Calculated properties

[rev-vdW-DF2] Ti(CH₃)I₃ adsorbed on the Al-terminated Al₃Ti(110) surface: longest titanium-iodine bond length in the adsorbate = 2.89 Å